Simulation summary

crystal  system  method  remark  isotropic part of the ²⁹Si hyperfine tensor [MHz]  b(²⁹Si) (A∥ = a + 2b) [MHz]
Si  Zn_Si–Sn_Si pair, charge -1, spin 1/2, about C3v symmetry, nucleus: Si with 4 Si at 2.35 to 2.36 Å, 5.89 Å from the atom with the most spin, mean of 3 alike  r2SCAN on HSE06 geometries  the isotropic part lacks core polarization  -21.6  -4.04